| Formula | Case | Functional | Remark | Stable charge state (E_F at VBM of monoclinic HfO2) [e] | Lowest-energy charge state with E_F at the CBM of monoclinic HfO2 [e] |
|---|---|---|---|---|---|
| missing O atom with 2 H atoms added, near the boundary of monoclinic HfO2(001) on amorphous SiO2 | m-HfO2 side of interface 1, defect-interface separation 0.2 Å | TASK | one site in one model; shallow levels aren't counted; the passivant doesn't stay bonded at the defect; the defect moves or rebonds away from this site; a nearby site is lower; a lower state of another sort isn't counted; includes a wider rearrangement of the stack | 4 | -2 |